Simulation summary

According to TM, VAu [#11] has a formation enthalpy of 0.00 eV/atom.
According to PBEsol, VPt [#129] has a formation enthalpy of -0.40 eV/atom.
According to LDA, MgZn3S2Se2 [#25] has a formation enthalpy of -0.92 eV/atom.
According to HSE06, Zn2Ge2AsP2Sb [#1] (remark: doubtful: it includes the strain energy of another functional's geometry) has a formation enthalpy of -0.18 eV/atom.
According to r²SCAN, Sc3As2Te [#164] has a formation enthalpy of -1.57 eV/atom.
According to LDA, KAc2OsSe6 [#225] (remark: doubtful) has a formation enthalpy of -0.79 eV/atom.
According to HSE06+D3(BJ), Ta2SnS4Se2 [P3m1] (remark: doubtful: it includes the strain energy of another functional's geometry) has a formation enthalpy of -0.77 eV/atom.
According to MACE-MPA-0+D3(BJ) (machine-learned potential), YNbS4 [I41/a] has a formation enthalpy of -1.33 eV/atom.
At the PBEsol level, CaYCu2Ga4 [Amm2] shows a formation enthalpy of -0.48 eV/atom.
At the PBEsol level, NiGe [P213] shows a formation enthalpy of -0.24 eV/atom.
At the PBEsol level, Zn3CdSn4As6Sb2 [#1] shows a formation enthalpy of -0.08 eV/atom.
At the r²SCAN level, Sn6In6P2N [C2/m] shows a formation enthalpy of 0.16 eV/atom.